Calculated properties

compound  system  method  remark  result
Hf segregant at the Ti-terminated Rh(111)/TiN(111) coincidence interface  solute coverage 1 atom per 1.00 nm², 16:13 coincidence cell, 13.9° rotation, TiN strained -0.4% and -0.4%  r²SCAN  not checked against measurements; an idealized interface, with no sites tried inside the TiN; the conductor would break within itself first  E_seg,FS (solute, bulk Rh substitutional site to TiN fracture surface, negative if bound) 3.81 eV
Mn at the coincidence interface of Rh(111) with Ti(0001)  one solute atom per 1.00 nm², matched at 16:13 surface cells, rotated by 13.9°, Ti strained by 1.6% and 1.6%  r²SCAN  not checked against measurements; an idealized interface, with no sites tried inside the Ti; the conductor would break within itself first  free-surface segregation energy of a solute from a substitutional site in bulk Rh to the Rh fracture surface (negative if bound) -0.30 eV